When a (121̄) slab of lanthanum diarsenide (P2₁/c, No. 14) (La termination above LaAs₃, from the bulk band edges) is calculated with r2SCAN+rVV10, the ionization energy is 3.70 eV.

We ran HSE06 hybrid DFT on a (001) slab of Sr₂AlGeP (P2₁/m, No. 11) (Sr termination above Ge, from the bulk band edges) and found that its ionization energy is 2.17 eV.

We ran r2SCAN meta-GGA on a (001) slab of indium monoxide (I4/mmm, No. 139) (In termination above 2 O, from the bulk band edges) and found that its ionization energy is 5.40 eV.

When the (100) surface of PtN2 (Pa-3) (ending in N over Pt, from the bulk band edges) is calculated with HSE06 hybrid DFT, the ionization energy is 5.97 eV.

We ran HSE06 hybrid DFT on a (112̄0) slab of La₃NiAlS₇ (P6₃, No. 173) (half a layer of S termination above half a layer of Ni₂Al₂S₂, half a layer of S and La, from the bulk band edges) and found that its ionization energy is 6.22 eV.

We ran HSE06 hybrid DFT on a (001) slab of La₂OSe₂ (Pnma, No. 62) (Se termination above La, La, O, Se and Se, from the bulk band edges) and found that its ionization energy is 6.28 eV.

We ran r2SCAN meta-GGA on a (011̄2) slab of calcium zirconate (R3̄, No. 148) (O termination above O and Ca, from the bulk band edges) and found that its ionization energy is 5.84 eV.

We ran r2SCAN meta-GGA on a (112̄0) slab of BaTa₂O₃(PO₄)₂ (R3̄m, No. 166) (half a layer of O termination above BaTa₂O₅P₂, from the bulk band edges) and found that its ionization energy is 6.82 eV.

We ran r2SCAN meta-GGA on a (010) slab of BaNbF₇ (P2₁/m, No. 11) (F termination above F and BaNbF₃, from the bulk band edges) and found that its ionization energy is 9.51 eV.

When a (201) slab of tetragonal silver tantalate (half a layer of AgO termination above O, from the bulk band edges) is calculated with HSE06 hybrid DFT, the ionization energy is 6.93 eV.

When the (011) surface of Ag2TeO3 (P21/c) (ending in O over Te, from the bulk band edges) is calculated with r2SCAN meta-GGA, the ionization energy is 5.06 eV.

When the (11-20) surface of GaAlF6 (R-3) (ending in 2 F over F, from the bulk band edges) is calculated with r2SCAN meta-GGA, the ionization energy is 12.52 eV.

We ran r2SCAN meta-GGA on a (130) slab of Ba₃SrO₄ (Cmmm, No. 65) (half a layer of BaSr termination above O, from the bulk band edges) and found that its ionization energy is 2.49 eV.

When a (021) slab of CsAgBr₂ (Cmcm, No. 63) (Br termination above Ag, from the bulk band edges) is calculated with HSE06 hybrid DFT, the ionization energy is 7.28 eV.

When the (010) surface of MgSn5Te6 (C2/m) (ending in Sn2Te2 over MgSnTe2, from the bulk band edges) is calculated with HSE06 hybrid DFT, the ionization energy is 4.50 eV.

When a (010) slab of BaCaSiS₄ (P2₁/m, No. 11) (half a layer of S termination above BaCaSiS₂, from the bulk band edges) is calculated with HSE06 hybrid DFT, the ionization energy is 6.62 eV.

We ran HSE06 hybrid DFT on a (130) slab of zinc orthovanadate (Cmce, No. 64) (O (out of ZnO₂) termination above O (out of VO), Zn, half a layer of O, V (out of VO), O, ZnO (out of ZnO₂) and O, from the bulk band edges) and found that its ionization energy is 9.13 eV.

We ran HSE06 hybrid DFT on the (110) surface of rock-salt CaTe (Fm-3m) (ending in CaTe over CaTe, from the bulk band edges) and found that its ionization energy is 5.00 eV.

We ran HSE06 hybrid DFT on a (102) slab of C₁₄H₁₄Cl₂N₄Pb (P2/c, No. 13) (H termination above H and CH₂Cl, from the bulk band edges) and found that its ionization energy is 6.08 eV.

We ran r2SCAN meta-GGA on the (001) surface of BaCF (C2/m) (ending in F over Ba, from the bulk band edges) and found that its ionization energy is 4.78 eV.

When a (110) slab of MgV₂O₄ (I4₁/a, No. 88) (half a layer of Mg termination above V₂O₄, pattern: 1 of 2 that end so, from the bulk band edges) is calculated with HSE06 hybrid DFT, the ionization energy is 5.05 eV.

When a (201̄) slab of Ag₃P₁₁ (Cm, No. 8) (P termination above Ag, from the bulk band edges) is calculated with HSE06 hybrid DFT, the ionization energy is 5.24 eV.

When a (001) slab of Mg₃Ta₂O₈ (C2/c, No. 15) (Mg termination above O, from the bulk band edges) is calculated with r2SCAN meta-GGA, the ionization energy is 7.75 eV.

We ran r2SCAN+rVV10 on a (001) slab of C₇H₁₂Li₂O₁₁S (P1̄, No. 2) (2 H termination above half a layer of H and 2 O, from the bulk band edges) and found that its ionization energy is 4.97 eV.